Simulation summary

ωB97M-V//r2SCAN+rVV10 predicts that the reaction In* + 3 F* + 2 N2H4(g) → In vacancy + InF3(N2H4)2(g) at a top In atom (originally bonded to 3 O and 3 F) on fluorinated bixbyite In2O3(111) with 3.4 F/nm² (A = 1.78 nm² per surface cell) (remark: not checked against measurements) has an overall reaction energy per atom removed of 3.87 eV. optB88-vdW//rev-vdW-DF2 gives the reaction Rh(EtCp)(cod)* → Rh(EtCp)* + cod* on Rh(111) precovered with 5.7 CO per nm² (1.57 nm² cell, cod: 1,5-cyclooctadiene) (remark: the same calculation in rev-vdW-DF2 missed its lab check on clean surfaces' barriers; the barrier may be too high, as the path starts above the reactants' lowest state; DFT didn't follow the whole path; the clean surface's value is doubtful) an energy of the transition state less that on the clean surface, both relative to the gas of -0.75 eV. DD-RSH-CAM gives the Fe_Si defect in zircon-type hafnium(IV) silicate a distance from the Fe atom to its nearest neighbour, O (charge -2) of 1.88 Å, a displacement of the Fe atom from the lattice site (charge -2) of 0.00 Å, a distance from the Fe atom to its nearest neighbour, O (charge -3) of 1.87 Å, a displacement of the Fe atom from the lattice site (charge -3) of 0.05 Å, a distance from the Fe atom to its nearest neighbour, O (charge -4) of 1.91 Å and a displacement of the Fe atom from the lattice site (charge -4) of 0.26 Å. LC-ωPBE-D3(BJ)/SMD//B3LYP-D4 with no outer waters and a literature proton hydration energy gives the proton dissociation step [Ru(C2H8N2)(H2O)4]^2+ <=> [Ru(C2H8N2)(OH)(H2O)3]^+ + H^+ in water (ligand, in any protonation state: ethylenediamine) (remark: the same calculation in ωB97M-V/SMD missed its lab check; the method's mean absolute error on like measurements is 4.1 log units) a pKa at 25 °C of 13.3. r2SCAN ΔSCF on HSE06 geometries predicts that an Al atom (bonded to 1 H at 1.56 Å and 3 O at 1.72 to 1.83 Å; bonded to the added H; 0.5 Å into the amorphous SiO2 from the interface) at interstitial H (charge -1; 1.4 Å into the amorphous SiO2 from the interface) in a stack of amorphous Al2O3 on amorphous SiO2 (remark: atoms' shifts narrowly missed their lab check; one small model of the interface; the frozen core made Al's shifts 12% off in test molecules; includes this model's interface dipole; not converged with the cell's size) has a core-level Al 2p binding-energy shift (relative to the mean line inside the amorphous Al2O3 without the defect) of -1.38 eV. G0W0@ωB97X-D3(BJ)//ωB97X-D3(BJ) gives gaseous Mn(MeCp)(CO)2 (name: dicarbonyl(methylcyclopentadienyl)manganese) (remark: not checked against measurements; a ground state's spin is unsure) a binding energy of occupied level 19 (counted from the highest, with levels of like energy grouped) of 17.0 eV, a binding energy of occupied level 20 (counted from the highest, with levels of like energy grouped) of 17.9 eV, a binding energy of occupied level 21 (counted from the highest, with levels of like energy grouped) of 18.3 eV, a binding energy of occupied level 22 (counted from the highest, with levels of like energy grouped) of 18.5 eV, a binding energy of occupied level 23 (counted from the highest, with levels of like energy grouped) of 21.6 eV and a binding energy of occupied level 24 (counted from the highest, with levels of like energy grouped) of 22.7 eV. r2SCAN on r2SCAN+rVV10 geometries gives a free-standing ZrO2 slab (parent phase: monoclinic P21/c, orientation: (001), cation layers: 6) (2×1 lateral cell (54 Å²), no adsorbates, 2 substitutional Al at Zr sites and 1 V_O, dopants in the subsurface cation layer) (remark: not checked against measurements) a solution energy (taking up corundum and giving off monoclinic ZrO2) of 0.702 eV per Al and a change on doping in the vacuum-level step (face near the dopants minus far face) of 0.50 eV. rev-vdW-DF2 predicts that H in place of one Rh atom 3.3 Å below the Si-terminated MnP-type RhSi(011) surface (axes b < a < c, H sits at the side of the vacancy, whose formation is included) (remark: this method missed its lab check on pure metals) has a substitution energy (H taken from gaseous ½ H2, Rh returned to solid Rh) of 2.72 eV.